Simulation summary

Neutral interstitial F in triclinic AgSnF6 (P-1, No. 2) (32-atom cell, from the pure elements) was studied in r2SCAN, where its formation energy equals 0.37 eV.
monoclinic Sr2IrGaO6 (C2/m, No. 12) was studied in PBEsol, where its formation energy equals -2.01 eV per atom.
Ni substituting for Pt in Y3IrPtAgIn3 (P3) (1 in 6) was studied in BEEF-vdW, where its density of states within about 0.4 eV of the Fermi level equals 0.565 states/eV per atom.
monoclinic HfCo4Zn8 (C2/m, No. 12) was studied in HSE06, where its density of states within about 0.4 eV of the Fermi level equals 0.276 states/eV per atom, its spin polarisation near the Fermi level equals 18.41 % and its largest spin moment on one atom equals 1.823 μB.
Within PBEsol, Au substituting for Co in hexagonal Zr5CoPb3 (P63/mcm, No. 193) (1 in 4) is found to have a substitution energy of -0.32 eV.
A neutral Cu vacancy in hexagonal MgCu2In (P63/mmc, No. 194) (32-atom cell) was studied in r2SCAN, where its density of states within about 0.4 eV of the Fermi level equals 0.305 states/eV per atom.
Within r2SCAN+D3(BJ), monoclinic TaMo3S4Se4 (Pm, No. 6) is found to have a formation energy of -0.95 eV per atom.
Within r2SCAN, the (001) surface of TiVGe (I4/mmm) (20.8 Å film) is found to have a density of states within about 0.2 eV of the Fermi level of 0.662 states/eV per atom.
Au substituting for Cu in tetragonal Pd3CuGa2 (P4/mmm, No. 123) (1 in 4) was studied in r2SCAN, where its substitution energy equals 0.21 eV.
Within SCAN, neutral interstitial Au in monoclinic NaAuO2 (P21/m, No. 11) (32-atom cell, from the pure elements) (remark: doubtful: it includes the strain energy of another functional's geometry) is found to have a formation energy of 2.71 eV.
Within HSE06, Hg4ZnSe2Te3 (R3m) (remark: doubtful: it includes the strain energy of another functional's geometry) is found to have a formation energy of -0.34 eV per atom.
Cd substituting for In (site 2 of 5) in monoclinic In5GaP3As3 (Pm, No. 6) (1 in 10) was studied in r2SCAN, where its lattice constant a equals 7.258 Å, its lattice constant b equals 4.152 Å, its lattice constant c equals 10.36 Å, its mean distance from the doped site to its 4 nearest neighbours equals 2.591 Å and its change in volume per atom equals -0.355 %.
A neutral Ag vacancy in tetragonal Hf2Pd3Ag (P4mm, No. 99) (24-atom cell) was studied in HSE12s, where its density of states within about 0.4 eV of the Fermi level equals 0.379 states/eV per atom.
Within HSE06, Ag2TeS3 (Cc) is found to have a calculated smallest direct gap of 2.466 eV.
Within MACE-MPA-0 (machine-learned potential), monoclinic ordered KI0.5Br1.5 (C2/m, No. 12) is found to have a bulk modulus of 10 GPa.
Within PBEsol, a (110)-oriented slab of YScAuAg (about 10 Å thick, with Mg for the outermost Ag) is found to have a work function of 3.80 eV.